crystal	space group	system	method	electron affinity χ [eV]
MoSTe	No. 44	free-standing 2D crystal, 2 layers	DFT-HSE06	3.9